DFT-LDA run on KTl2Br3 (potassium thallium bromide) (Immm, orthorhombic), (010) face, film 16.4 angstroms in thickness finished: ionization potential = 5.74 eV
HSE run on Cu2CrSe4 (copper chromium selenide) (P-42m, tetragonal) (remark: doubtful) finished: harmonic average of the effective mass of holes over crystal directions = 0.589 m_0
BEEF-vdW run on Zr2CoNi9 intermetallic (P4/mmm, tetragonal), neutral Co monovacancy (VCo), 48-atom simulation cell finished: density of states N(E) averaged over approximately E_F ± 0.4 eV = 0.769 states/eV per atom, spin polarization near the Fermi level = -53.81 %, net μ_spin per cell = 13.75 Bohr magnetons, maximum spin magnetic moment on a single atom = 1.997 Bohr magnetons
GGA-PBEsol run on Ir3PtGe4 (iridium platinum germanide) (Pm, monoclinic), substitutional Sb on the Ge site (SbGe) (next to 4 Ir and 2 Pt), 1-in-16 replacement finished: density of states N(E) averaged over approximately E_F ± 0.4 eV = 0.325 states/eV per atom
HSE run on caesium nickel bromide (11-20) surface (P63/mmc, hexagonal), film 7.4 angstroms in thickness finished: computed energy gap = 3.58 eV
HSE run on Mg2Au3Ag3 (Immm), Ni substituting for Au (14-fold site), 1 in 12 finished: substitution energy E_sub = 1.04 eV
r²SCAN run on TiTa2Mo3 (P4/mmm), (110) surface, 6.7 Å film finished: E_surf = 2.67 J m⁻²
HSE run on Y6C2PS3 (C2/m, monoclinic) finished: density of states N(E) averaged over approximately E_F ± 0.4 eV = 0.142 states/eV per atom